Formula & Space group & Case & Theory & Remark & Result \\
\hline
decomposition step of surface-bound cyclic C(CH$_{2}$CH$_{3}$)(SiCl$_{2}$)CHCHCHCH to cyclic C(CH$_{2}$CH$_{3}$)(SiCl)CHCHCHCH plus adsorbed Cl on Ni/Si-terminated NiSi(111) & - & - & optB88-vdW//rev-vdW-DF2 & the same calculation in rev-vdW-DF2 missed its lab check; the saddle has no imaginary mode on a rigid slab; the barrier may be too low, as DFT didn't follow the whole path & intrinsic activation energy of the surface step, from the adsorbed reactant 0.18 eV \\
a single Co adatom on Cu(100) with Si in a quarter of its top layer & - & - & r²SCAN+rVV10 & the adatom is metastable, as it's lower once it enters or rearranges the surface; the added element's arrangement is assumed & energy change when the adatom swaps with a surface atom -0.308 eV \\
amorphous mixed oxide of indium, gallium and zinc in the atomic proportions 10:1:1 & - & O atom (bonded to 2 In and 2 Zn; 2.37 Å from the defect) at an O vacancy holding one H (charge -1; as H on metal; the missing O was bonded to 4 In; nearest metals In at 2.2 Å, In at 2.4 Å, In at 2.5 Å, In at 2.6 Å and In at 2.6 Å) & LAK on r²SCAN geometries & such values missed their lab check; a learned potential made the glass; it may ionize in a larger cell; metals trap two of the electrons, and in HSE06 such forms are almost never as stable as charge +1 & C_Q(¹⁷O) 2.30 MHz \\
gaseous Mg(OEt) & - & name: ethoxomagnesium & CCSD(T)//ωB97X-D3(BJ) & not checked against measurements & first vertical ionization energy 7.38 eV; adiabatic ionization energy 7.29 eV; VEA 1.15 eV; adiabatic electron affinity 1.24 eV; first VDE of the corresponding monoanion 1.30 eV \\
otherwise clean Si(001)-2×1, with one C atom just under the site & - & reaction SiH2Cl* → SiH2* + Cl* (decomposition of an adsorbed fragment; the group's Cl moves to a surface Si atom that is two bonds from its site, and its Si atom bonds to a surface Si atom that is two bonds from its site) at the two atoms of one dimer (Si-SiH2Cl and Si-Cl), 2.36 nm² cell & r²SCAN+rVV10 & not checked against measurements; a state with two lone dangling bonds may have a lower, spin-polarized form; other bonds change too & reaction energy 0.00 eV \\
an antiparallel bilayer of SnS2 on GaS in AbbA AcB stacking & - & sites lettered from the bottom, anions in capitals, strained to a common lattice & HSE06-D3(BJ) on r²SCAN+rVV10 geometries & not checked against measurements & dipole potential step (upper vacuum relative to lower vacuum) -7.6 mV \\
c-In$_{2}$O$_{3}$ & - & indium-site vacancy (V$_{\mathrm{In}}$), charge +2, spin 3/2, on the In site with 6 O at a mean 2.19 Å, about C2 symmetry, nucleus: In with 6 O at 2.13 to 2.20 Å, 2.17 Å from the atom with the most spin, mean of 2 alike & DD-PBE0 on HSE06 geometries & a lower, rearranged state exists; the state is in doubt; the ground state is unsure & NQCC of ¹¹⁵In -120 MHz; Voronoi spin population of the atom -0.003 electrons \\
a-InGaZnO$_{4}$ cooled at a rate of 270 × 10¹² K/s & - & In atom (bonded to 6 O at 2.09 to 2.45 Å), quenched, defect-free, sample ID 1 & LAK on r²SCAN geometries & such values missed their lab check, which had only other elements; a learned potential made the glass & quadrupole coupling constant C_Q of ¹¹⁵In 186 MHz \\
amorphous mixed oxide of indium, gallium and zinc in the atomic proportions 1:3:2 & - & Zn atom (bonded to 4 O and 1 H; to 4 O without the defect; 2.05 Å from the defect) at interstitial H (charge -1; as H on metal; nearest metals Ga at 1.6 Å, Zn at 2.0 Å, Ga at 2.6 Å, Ga at 2.9 Å and Ga at 3.0 Å) & r2SCAN meta-GGA & such values missed their lab check; a learned potential made the glass; usually not the lowest form at this charge & ⁶⁷Zn quadrupolar coupling constant C_Q 24.1 MHz; quadrupole asymmetry parameter η 0.13 \\
Si$_{0.5}$Ge$_{0.5}$(100)-(2×1) slab with every dimer atom bonded to a single F & - & etch step H(g) → H (on its neighbour Si), with the surface's Ge-Si parted (the first reaction of H• near the Ge-Si back bond of (*Si)2(*SiF)GeF), at a site where one Si atom starts bonded to Si at 2.35, Ge at 2.39, Ge at 2.40, Ge at 2.40 Å, 1.22 nm² cell & r²SCAN+rVV10 & one random arrangement of the alloy & length of the newly formed Si-H bond in the product 1.51 angstrom \\
aqueous [Cu(P2O7)(H2O)4]²⁻ & - & octahedral, doublet, ligand bound by 2 phosphoryl O; ligand, in any protonation state: pyrophosphate & B3LYP-D4/C-PCM with no outer waters & - & bond length r(O-H) at the H bearing the most positive charge 0.972 angstrom; zero point energy E$_{ZP}$ 336.7 kJ/mol; ligancy of Cu 6 \\
atomic H adsorbed on Al/Ni-terminated NiAl(110) precovered with 0.6 Ni(Cp) per nm² & - & lateral cell area: 1.64 nm² & RPBE//rev-vdW-DF2 & the same calculation in rev-vdW-DF2 missed its lab check on clean surfaces & E$_{form}$ (ref. H$_{2}$(g)) -0.21 eV \\
gas-phase dissociative electron attachment e⁻ + B(NHMe)3 → B(NHMe)2⁻ + NHMe & - & - & PBE0-D3(BJ)//ωB97X-D3(BJ) & not checked against measurements & thermochemical threshold E$_{th}$(0 K) 4.85 eV \\
gas-phase reaction MoOF4 + Si(OH)(OSiH3)3 → Mo(OSi(OSiH3)3)(OH)F4 & - & second reactant: a molecular model of a lone silanol; surface modeled: silica & PW6B95-D3(BJ)//ωB97X-D3(BJ) (ωB97X-V for some structures) & not checked against measurements & enthalpy of activation at 298 K (singlet pathway, from separated reactants) 77.4 kJ/mol \\
Ru & P63/mmc & O migration by the interstitial mechanism, at the highest saddle for diffusion along [001], O next to 3 Ru & r2SCAN meta-GGA & - & q$_{Bader}$(O) -0.93 e; oxygen atomic volume V from Bader partitioning 7.1 Å³ \\
quartz (SiO$_{2}$) & P3$_{2}$21 & complex formed by a carbon-for-oxygen substitution and a gallium-for-silicon substitution (C$_{\mathrm{O}}$–Ga$_{\mathrm{Si}}$), charge 0, spin 1/2, about C1 symmetry, nucleus: Ga with 2 O at 1.75 to 1.77 Å and 1 C at 1.89 Å, part of the defect, 1.89 Å from the atom with the most spin & HSE06 hybrid DFT & - & ⁶⁹Ga quadrupole coupling constant 115 MHz; η 0.22; Voronoi spin population of the atom 0.007 electrons; s-orbital spin population in the atom's PAW sphere -0.012 electrons; p contribution to the site's PAW-sphere spin magnetisation -0.004 electrons; d contribution to the site's PAW-sphere spin magnetisation 0.015 electrons \\